{"formula": "ordered Hf₀.₅Zr₀.₅O₂", "sg": "Pc, no. 7", "case": "substitutional manganese impurity at the hafnium site (MnHf), polar orthorhombic phase, Hf and Zr in alternate (001) planes, charge -1, spin 2, about C1 symmetry, nucleus: Mn with 6 O at 1.93 to 2.44 Å, part of the defect and with the most spin", "xc": "DD-PBE0 on HSE06 geometries", "remark": "not checked against measurements; the sign means little, as η is near 1", "⁵⁵Mn quadrupole coupling constant CQ [MHz]": -33.3}
{"formula": "cubic yttrium oxide", "case": "Mn at the Y position, charge -1, spin 5/2, on the Y site with 6 O at a mean 2.28 Å, about S6 symmetry, nucleus: Mn with 6 O at 2.30 Å, part of the defect and with the most spin", "xc": "DD-PBE0 on HSE06 geometries", "remark": "not checked against measurements", "⁵⁵Mn quadrupole coupling constant CQ [MHz]": 29.4}
{"formula": "hexagonal lanthanum oxide", "case": "substitutional manganese impurity at the lanthanum site (MnLa), charge +2, spin 1, about C3v symmetry, nucleus: Mn with 4 O at 1.68 to 1.73 Å, part of the defect and with the most spin", "xc": "DD-PBE0 on HSE06 geometries", "remark": "not checked against measurements", "⁵⁵Mn quadrupole coupling constant CQ [MHz]": 6.56}